Calculated properties

According to r²SCAN+rVV10, NiVTeS3 (P4mm) has a ΔHf of -0.4 eV atom⁻¹. According to r²SCANh, trigonal Cs3TeO3Cl (#156) has a ΔHf of -1.7 eV atom⁻¹. At the r2SCAN level, tetragonal Cr7N (#139) shows a ΔHf of -0.2 eV atom⁻¹. At the r²SCAN+U level, NiGaF5 (I-42d) shows a ΔHf of -2.6 eV atom⁻¹. At the r²SCAN+U+rVV10 level, K2VO(SO4)2 (Cc) shows a ΔHf of -2.0 eV atom⁻¹. According to r²SCAN+rVV10, monoclinic RhAg2SiSe5 (#12) has a ΔHf of -0.3 eV atom⁻¹. At the r2SCAN level, trigonal Mo2Cr2N3 (#164) shows a ΔHf of -0.6 eV atom⁻¹. At the r²SCAN+U level, GaTi3O6 (C2/m) shows a ΔHf of -2.9 eV atom⁻¹. According to r²SCAN+rVV10, hexagonal V3Sc2Sb4 (#194) has a ΔHf of -0.6 eV atom⁻¹. According to r²SCAN+rVV10, orthorhombic Sn2InSb (#51) has a ΔHf of 0.0 eV atom⁻¹. According to r2SCAN, triclinic AlMgSr2N3 (#2) has a ΔHf of -1.1 eV atom⁻¹. At the r2SCAN level, monoclinic RuTbO4 (#14) shows a ΔHf of -2.3 eV atom⁻¹.